{"compound": "SrCuF₄", "space_group": "#140", "system": "substitutional Cr impurity at the Cu site (CrCu), 1 in 4", "method": "PBEsol+DMFT", "largest long-lived d-shell local moment in the paramagnetic state [Bohr magnetons]": 3.933, "highest instantaneous on-site magnetic moment of the d electrons [Bohr magnetons]": 3.967}
{"compound": "GaSeF", "space_group": "Pnnm", "method": "SevenNet-l3i5+D3(BJ) (machine-learned potential)", "volume [Å3/atom]": 19.5}
{"compound": "HfRuPtSi2", "space_group": "I-4m2", "method": "r²SCAN", "lattice parameter along the a axis [angstrom]": 3.945, "cell length c [angstrom]": 9.878}
{"compound": "LaInF₆", "space_group": "#225", "system": "neutral H interstitial (Hᵢ), 32-atom cell", "method": "GGA-PBEsol", "net μ_spin per cell [Bohr magnetons]": 1}